Calculated properties

Zn2Cd2S2SeTe (space group Ama2, no. 40) by GAM => electron effective mass 0.10 m_e
Ba3TiO5 (space group P-43m, no. 215) by MS2 => electron effective mass 0.45 m_e
C6H2B2Cl2Se4 (space group P-1, no. 2) by HSE06+D3(BJ) => electron effective mass 1.26 m_e
Li5PTe (space group P4/mmm, no. 123) by OFR2 => electron effective mass 0.43 m_e
CaAlBSnO6 (space group R3, no. 146) by r²SCAN => electron effective mass 0.52 m_e
ZnSn3O4 (space group P4mm, no. 99) by N12 => electron effective mass 0.45 m_e
C8H12O4 (space group P-1, no. 2), at 4 gigapascals by optB88-vdW => electron effective mass 3.44 m_e
NiAs-type BaO (space group P63/mmc, no. 194), at 8 gigapascals by r²SCAN => electron effective mass 0.51 m_e [experiment: BaO (phase not stated) at ambient pressure: electron mass 0.59 m_e (600 K, Hall mobility)]
Ge6SnSe8 (space group R-3, no. 148), +3.6% shear, axes [1-100] and [0001] by r2SCAN+rVV10 => electron effective mass 0.67 m_e
Na2TlNbO4 (space group I-42m, no. 121) by mBJ => electron effective mass 0.84 m_e
K2Ga2IBr5 (space group P1, no. 1) by LDA => electron effective mass 0.35 m_e
CaPb2Br6 (space group R-3m) by rVV10 => electron effective mass 0.40 m_e
Ag2SiSSe2 (space group Cmc21, no. 36) by r²SCAN => electron effective mass 0.19 m_e
CsRbAgAs (space group P21/m, no. 11) by TASK (remark: doubtful) => electron effective mass 0.51 m_e
BaNaBiS3 (space group P21/m), on the lattice of BaAgBiS3 by r²SCAN => electron effective mass 0.34 m_e
Pb2SnZnTe4 (space group Pm) by PBEsol (remark: doubtful) => electron effective mass 0.20 m_e
AgTaO3 (space group C2/m, no. 12), at 3 gigapascals by SCAN => electron effective mass 0.51 m_e
MgBeMn2Te4 (space group R3m) by HSE12s (remark: not the ground state) => electron effective mass 0.62 m_e
GeS2 (space group P42/nmc, no. 137), at 2 gigapascals by rVV10 => electron effective mass 0.18 m_e
Ne (space group Fm-3m), at 4.5 GPa by r2SCAN+D3(BJ) => electron effective mass 0.70 m_e [experiment: Ne (solid, Fm-3m) at ambient pressure: electron mass 0.5 m_e (from Wannier series of methyl iodide impurity, impurity absorption spectra)]
Pb2KCuS2F2 (space group P-4m2, no. 115) by r²SCAN => electron effective mass 0.53 m_e
Zn3HgSe4 (space group Pmm2) by PBEsol => electron effective mass 0.05 m_e
ZnAl2S2TeSe (space group P1, no. 1) by PBEsol => electron effective mass 0.26 m_e
GaAlP2 (space group R3m, no. 160), at the lattice parameters of GaAlAs2 by PBEsol => electron effective mass 0.10 m_e